Computed values

ZnPbTe$_2$ (space group No. 186); DFT (LDA) (remark: doubtful: the gap is so narrow that the bands may be inverted); mean electron effective mass: 0.25 electron masses
WSSe (space group R3m); DFT-PBEsol; mean electron effective mass: 0.47 electron masses
SnGeCSiO$_8$ (space group No. 44); PW91; mean electron effective mass: 0.37 electron masses
ordered Mg$_{0.5}$Cd$_{0.5}$SeO$_4$ (space group No. 12); DFT-PBE; mean electron effective mass: 0.41 electron masses
BiAgO$_2$ (space group No. 26); DFT-PBEsol; mean electron effective mass: 0.41 electron masses
InSc$_2$YN$_4$ (space group No. 119); DFT-PBEsol; mean electron effective mass: 0.28 electron masses
Ag$_2$SbPS$_6$ (space group No. 8); DFT-PBEsol; mean electron effective mass: 1.21 electron masses
B$_4$AlAs$_5$ (space group No. 44); DFT-PBE (remark: doubtful); mean electron effective mass: 0.31 electron masses
BiSn$_2$Sb$_3$Te$_8$ (space group No. 8), two-dimensional (2D) nanosheet, 1 ML; rev-vdW-DF2; mean electron effective mass: 0.10 electron masses
ordered Mg$_{0.2}$Cd$_{0.8}$S$_{0.2}$Se$_{0.8}$ (space group No. 44); PBE+D4; mean electron effective mass: 0.10 electron masses
ordered Ge$_{0.5}$Sn$_{0.25}$Si$_{0.25}$O$_2$ (space group No. 1); DFT-PBEsol; mean electron effective mass: 0.61 electron masses
Rb2KAsClF5 (space group I4mm, no. 107); DFT-r2SCAN; mean electron effective mass: 1.72 electron masses
ordered Sc$_{0.75}$Ga$_{0.5}$Al$_{0.75}$BN$_3$ (space group No. 143); DFT-r2SCAN; mean electron effective mass: 0.68 electron masses
MgCdAlIn3S8 (space group R3m); DFT-PBE; mean electron effective mass: 0.15 electron masses
ScKCs$_2$H$_6$ (space group No. 225); revTPSS; mean electron effective mass: 0.81 electron masses
NaLiS2 (space group P3m1); revPBE; mean electron effective mass: 0.52 electron masses
PAsO4 (space group Pnma); rev-vdW-DF2; mean electron effective mass: 1.17 electron masses
ordered Ga$_{0.2}$Al$_{0.8}$As$_{0.8}$Sb$_{0.2}$ (space group No. 160); DFT-PBE; mean electron effective mass: 0.35 electron masses
Br2NbSSe (space group Cm); SCAN (remark: doubtful); mean electron effective mass: 1.46 electron masses
PbSn$_4$GeTe$_6$ (space group No. 12); DFT-r2SCAN (remark: doubtful); mean electron effective mass: 0.12 electron masses
ordered Na$_{0.5}$Li$_{0.5}$Ta$_{0.75}$Nb$_{0.25}$O$_3$ (space group No. 146); DFT-PBE (remark: doubtful); mean electron effective mass: 1.05 electron masses
HfSiC$_2$ (space group No. 156); DFT-PBEsol; mean electron effective mass: 0.84 electron masses
RuOsP$_4$ (space group No. 14); GLLB-SC; mean electron effective mass: 0.65 electron masses
AlInO$_3$ (space group No. 161); vdW-DF; mean electron effective mass: 0.30 electron masses
ordered GaSb$_{0.5}$As$_{0.25}$P$_{0.25}$ (space group No. 111); DFT-r2SCAN; mean electron effective mass: 0.04 electron masses
ordered W$_{0.75}$Mo$_{0.25}$SO (space group No. 8); DFT (LDA); mean electron effective mass: 0.64 electron masses
ordered NaBiS$_{1.5}$Te$_{0.5}$ (space group No. 8); DFT (LDA); mean electron effective mass: 0.19 electron masses
Na$_2$Se$_3$ (disodium triselenide) (space group No. 36); DFT-PBEsol; mean electron effective mass: 0.31 electron masses
ordered Ge$_{0.7}$Si$_{0.3}$ (space group No. 44); PW91 (remark: doubtful); mean electron effective mass: 0.14 electron masses
ScInSi2O7 (space group C2); DFT-r2SCAN; mean electron effective mass: 0.55 electron masses
SnGeSc4Te8 (space group C222); AM05 (remark: doubtful: the gap is so narrow that the bands may be inverted); mean electron effective mass: 0.43 electron masses
BiSbSe$_3$ (space group No. 12), two-dimensional (2D) nanosheet, thickness of 2 layers; revPBE+D3(BJ) (remark: doubtful: differences from other cells or methods may come from unequal k-meshes, smearings or other settings); mean electron effective mass: 0.21 electron masses